First-principles data

ordered Ag2HgSi0.5Ge0.5Se2Te2 [C2] by PBEsol => volume 28 Å³/atom